Calculated properties

- Ga7Bi3As2Sb2 (space group R3m, no. 160): DFT (r2SCAN) mass per unit volume 6.298 g/cm^3, average nearest-neighbor distance 2.596 angstrom, lattice parameter along the a axis 4.314 angstrom, unit-cell edge length c 74.03 angstrom, Ga-site bond length averaged over the 4 nearest neighbours 2.644 angstrom
- Sr2Ni2Al (space group Immm, no. 71): DFT (r2SCAN) mass per unit volume 4.537 g/cm^3, average nearest-neighbor distance 2.727 angstrom, lattice parameter along the a axis 4.152 angstrom, b-axis lattice constant 5.915 angstrom, unit-cell edge length c 9.527 angstrom, Sr-site bond length averaged over the 15 nearest neighbours 3.492 angstrom
- CdMnOS (space group P4/nmm): DFT (r2SCAN) (remark: not the ground state) mass per unit volume 5.151 g/cm^3, average nearest-neighbor distance 2.333 angstrom, lattice parameter along the a axis 3.890 angstrom, unit-cell edge length c 9.179 angstrom, Mn-site bond length averaged over the 4 nearest neighbours 2.029 angstrom
- Li2SrO2 (space group P-3m1, no. 164): DFT-PBEsol mass per unit volume 3.735 g/cm^3, average nearest-neighbor distance 2.037 angstrom, lattice parameter along the a axis 3.488 angstrom, unit-cell edge length c 5.634 angstrom, Li-site bond length averaged over the 7 nearest neighbours 2.196 angstrom
- Ti4WC2N3 (space group R3m, no. 160): DFT-PBEsol mass per unit volume 7.572 g/cm^3, average nearest-neighbor distance 2.113 angstrom, lattice parameter along the a axis 3.004 angstrom, unit-cell edge length c 37.15 angstrom, W-site bond length averaged over the 6 nearest neighbours 2.158 angstrom
- BaAg2SiS3Se (space group Cmm2): hybrid DFT (HSE06) mass per unit volume 4.793 g/cm^3, average nearest-neighbor distance 2.412 angstrom, lattice parameter along the a axis 9.619 angstrom, b-axis lattice constant 9.746 angstrom, unit-cell edge length c 8.224 angstrom
- In2SnO (space group P63/mmc, no. 194): DFT (r2SCAN) mass per unit volume 7.352 g/cm^3, average nearest-neighbor distance 2.651 angstrom, lattice parameter along the a axis 3.290 angstrom, unit-cell edge length c 17.55 angstrom, O-site bond length averaged over the 6 nearest neighbours 2.437 angstrom
- Y2MnS4 (space group Fd-3m, no. 227), +3% axial strain in the [001] direction: DFT-PBEsol mass per unit volume 3.648 g/cm^3, average nearest-neighbor distance 2.500 angstrom, shortest bond length from S to its first coordination sphere 2.417 angstrom, first-shell S bond distance (max.) 2.732 angstrom, avg. transverse strain ε_T -1.094 %; vs experiment: unstrained Y2MnS4 (orthorhombic, Cmcm): density = 3.975 g/cm³ (X-ray density)